When Fe₄NiP (C2/m) is calculated with r2SCAN, the cell volume per atom is 11.2 Å3/atom.